DFT results

Task: estimate the r²SCAN on HSE06 geometries result for a substitutional Al impurity at the Zr site next to a substitutional La impurity at the Hf site (Al_Zr–La_Hf) in ordered Hf0.5Zr0.5O2 [Pc] (polar orthorhombic phase, Hf and Zr in alternate (001) planes, charge -1, spin 1/2, about C1 symmetry, nucleus: Al with 5 O at 1.84 to 1.99 Å, part of the defect, 1.88 Å from the atom with the most spin) (remark: this charge is never the stable one).
Answer: quadrupole coupling eQVzz/h of ²⁷Al 3.62 MHz and net spin on the atom (in its Voronoi cell) -0.005 electrons

Task: estimate the r²SCAN result for a Si vacancy with added H near the interface of nitrided SiO2 on 4H-SiC(11-20) (site 2.2 Å into 4H-SiC from slab interface 1) (remark: one site in one model; shallow levels aren't counted; the passivant doesn't stay bonded at the defect; the defect moves or rebonds away from this site; includes a wider rearrangement of the stack; its rebonding leaves an atom further out short of a bond; its depth differs with its charge; a broken-symmetry spin state).
Answer: stable charge with the Fermi level at the VBM of 4H-SiC 3 e and stable charge with the Fermi level at the CBM of 4H-SiC -3 e

Q: What does r²SCAN+rVV10 give for the reaction Si-H* + W(NtBu)2(NMe2)2 → Si-NMe2* + WH(NtBu)2(NMe2) (ligand's swap with surface hydrogen) on (2×1) dimer reconstruction of silicon (100) bearing one chemisorbed hydrogen atom on each dimer atom (simulation cell of area 1.18 nm²) (remark: so low a frequency is only rough)?
A: The lower bound on the transition state's imaginary frequency is 78 cm-1.

Task: estimate the PBE0-D3(BJ)//ωB97X-D3(BJ) result for the gas-phase ion-pair formation e⁻ + MgCp(tBu) → MgCp⁻ + tBu⁺ + e⁻ (remark: not checked against measurements).
Answer: thermochemical threshold energy at 0 K 7.74 eV

Q: What does r²SCAN+rVV10 give for a 6-layer stack of BN in Ab Bc Ca Bc Ca Bc stacking (sites lettered from the bottom, anions in capitals)?
A: The lattice constant (fixed at the lone layer's) is 2.498 Å, the electrostatic potential step (vacuum above minus below) is 123.6 mV and the out-of-plane 2D polarization (positive upward) is 1.094 pC/m.

Q: What does r²SCAN on HSE06 geometries give for a substitutional B impurity at the Si site next to a Na interstitial defect (B_Si–Na_i) in quartz (SiO2) [P3_221] (charge +1, spin 1/2, about C1 symmetry, nucleus: Si with 4 O at 1.61 to 1.62 Å, 3.82 Å from the atom with the most spin) (remark: not fully relaxed)?
A: The net spin on the atom (in its Voronoi cell) is 0.001 electrons.

Q: What does r²SCAN on HSE06 geometries give for a substitutional Hf impurity at the Al site next to a substitutional Si impurity at the Al site (Hf_Al–Si_Al) in α-Al2O3 (charge +1, spin 1/2, about C3 symmetry, nucleus: O with 4 Al at 1.86 to 1.98 Å, 4.95 Å from the atom with the most spin, mean of 3 alike) (remark: this charge is never the stable one; in a test radical the isotropic part was over 25% off the all-electron value)?
A: The isotropic ¹⁷O hyperfine coupling a is -3.60 MHz and the axial ¹⁷O hyperfine coupling b (A∥ = a + 2b) is -0.78 MHz.

Task: estimate the transition-state theory on PBEsol with r²SCAN+rVV10's prefactor result for the Ni monomer at an A step (square microfacet) on Ag(111) (remark: the same calculation in r2SCAN+rVV10 missed its lab check on barriers; functionals disagree on its spin).
Answer: rate per path of descending the step by a hop (25 °C) 1.1 s⁻¹, rate per path of descending the step by a hop (100 °C) 330 s⁻¹, rate per path of descending the step by a hop (250 °C) 220000 s⁻¹ and rate per path of descending the step by a hop (400 °C) 8.1e+06 s⁻¹